r2SCAN+rVV10 with HSE06 band edges predicts that F-43m AgI(111)A on P63/mmc MoTe2(0001), fit 2 has a valence band offset ΔEv (positive if lower in MoTe2) of 0.0486 eV and a conduction band offset ΔEc (positive if lower in MoTe2) of 1.12 eV.
r2SCAN+rVV10 with HSE06 band edges gives Ca4Al6O13(100) grown on SrTiO3(100) a valence band offset ΔEv (positive if lower in SrTiO3) of -0.923 eV and a conduction band offset ΔEc (positive if lower in SrTiO3) of 1.34 eV.
r2SCAN+rVV10 gives a film of In(101) on Ta-ended tungsten carbide-type TaN(10−12) a work of separation W_sep of 2.77 J/m^2, a Wad (capped at 2γ_metal) of 1.03 J/m^2, a contact angle of 0 degrees and a metal–substrate distance of 2.08 angstrom.
r2SCAN+rVV10 with HSE06 band edges gives MoO3(100) grown on Bi2In4S9(001) a valence band offset ΔEv (positive if lower in Bi2In4S9) of -2.67 eV and a conduction band offset ΔEc (positive if lower in Bi2In4S9) of -1.77 eV.
HSE06 with spin-orbit coupling where it matters, at 300 K gives ordered ZnSe0.75S0.25 (No. 215) an electron density-of-states effective mass (HSE06) of 0.15 m0.
r2SCAN+rVV10 predicts that a KCuO2(110)/CuGaSe2(101) stack has a work of separation W_sep of 0.525 J/m^2, a shortest film–substrate distance of 1.91 angstrom and an interface dipole potential of -1.92 eV.
r2SCAN with HSE06 band edges gives Mg/BAs(001) (remark: this method failed a lab check: a barrier's change between two contacts on one III–V crystal; this method failed a lab check: a barrier's change between two nitrides or other such compounds on Si or Ge) a φBn of 1.43 eV and a φBp of 0.333 eV.
r2SCAN with HSE06 band edges predicts that NbSi2/CdS(10-10) (remark: this method failed a lab check: a barrier's change between two contacts on one III–V crystal; this method failed a lab check: a barrier's change between two nitrides or other such compounds on Si or Ge) has a φBn of 0.0714 eV and a φBp of 2.09 eV.
r2SCAN+rVV10 gives a NbIr3(111)/VRh3(111) stack a work of separation W_sep of 6.07 J/m^2, a shortest film–substrate distance of 2.61 angstrom and a contact potential difference of 0.284 eV.
r²SCAN predicts that La3Ga8(114) (No. 71) has a surface formation energy of 0.90 J/m^2.
r2SCAN+rVV10 with HSE06 band edges predicts that Fm-3m Au(110) on R-3c Ba3W2O9(01-12) (remark: this method failed a lab check: a barrier's change between two metals on one substrate) has a φBn of 1.87 eV and a φBp of 3.05 eV.
r2SCAN+rVV10 predicts that Cmc21 Si2N2O(010) on Fddd Ag2SO4(001) has a work of separation W_sep of 1.94 J/m^2, a shortest film–substrate distance of 1.73 angstrom and an interface dipole potential of 0.887 eV.
r2SCAN+rVV10 gives Fm-3m MgO(100) on R-3 BaSnF6(11-20) a work of separation W_sep of 0.339 J/m^2, a shortest film–substrate distance of 2.17 angstrom and an interface dipole potential of 0.131 eV.
r2SCAN+rVV10 predicts that a Ti5Si4(001)/Au(100) stack has a work of separation W_sep of 3.15 J/m^2, a shortest film–substrate distance of 2.40 angstrom and a contact potential difference of -0.778 eV.
r2SCAN+rVV10 predicts that a LaN(100)/CuInS2(110) stack has a work of separation W_sep of 1.10 J/m^2, a shortest film–substrate distance of 1.92 angstrom and an interface dipole potential of -2.63 eV.
r2SCAN+rVV10 with HSE06 band edges gives Al(110) deposited on Sb2Se3(100), coincidence cell 2 (remark: this method failed a lab check: a barrier's change between two metals on one substrate) a φBn of 0.168 eV and a φBp of 1.17 eV.